Computed values

At the PBEsol+DMFT level, a substitutional selenium impurity at the sulfur site in HgFeC4N4S4 (#82) (1 in 8) shows a largest persistent d-electron local moment in the paramagnet of 3.646 Bohr magnetons and a largest instantaneous d-shell magnetic moment of 3.709 Bohr magnetons.